First-principles data

According to r2SCAN meta-GGA, Ar segregated at the Σ9 (114)[1-10] symmetric tilt grain boundary in bcc Mo (0.84 nm² per solute atom) (remark: only its sign was checked against measurements) has a free-surface minus interface segregation energy per solute atom (Rice-Wang, negative = embrittling), with the most stable site on either fracture surface of -5.92 eV and a change in ideal work of separation per area, solute in its most stable free-surface site on either side of -1.13 J/m².